Computed values

harmonic transition-state theory on r2SCAN+rVV10//rev-vdW-DF2 gives MoO$_2$Cl$_2$* + BH$_2$* → MoO$_2$Cl* + BH$_2$Cl* on Mo(111) (remark: the same calculation in rev-vdW-DF2 missed its lab check on barriers; the saddle has no imaginary mode on a rigid slab; the barrier may be too low, as DFT didn't follow the whole path; the saddle is mainly another motion than the bond's breaking) a log10 of the site-normalized forward rate constant in s⁻¹ at unit coverages, 200 °C of -5.2, a log10 of the site-normalized forward rate constant in s⁻¹ at unit coverages, 300 °C of -2.0, a log10 of the site-normalized forward rate constant in s⁻¹ at unit coverages, 400 °C of 0.3 and a log₁₀(k_−1/s⁻¹), reverse step, per site with θ = 1 for each reacting adsorbate, T = 300 °C of 3.2. harmonic transition-state theory on rev-vdW-DF2 gives the reaction CCHCHCHCHC* + O* → CCHCHCCHC* + OH* on Ru(0001) (remark: this method missed its lab check on barriers) a log10 of the site-normalized forward rate constant in s⁻¹ at unit coverages, 200 °C of -1.2, a log10 of the site-normalized forward rate constant in s⁻¹ at unit coverages, 300 °C of 1.4, a log10 of the site-normalized forward rate constant in s⁻¹ at unit coverages, 400 °C of 3.3 and a log₁₀(k_−1/s⁻¹), reverse step, per site with θ = 1 for each reacting adsorbate, T = 300 °C of 4.0.